Calculated properties

interstitial O near the a-Al2O3/a-SiO2 interface, at a depth of 2.6 Å in amorphous Al2O3 from interface 1, first shell of 1 Al + 1 Si for defect charge +1 and 1 Al + 1 Si for -2; HSE (remark: one site in one model; a metastable level; the glass itself may hold the carrier; includes a wider rearrangement of the stack; the defect moves or rebonds away from this site; not converged with the cell's size; its depth differs with its charge; this method missed its lab check; includes rebonding); configuration coordinate displacement ΔQ for the 0/-1 transition 26.9 amu^½ Å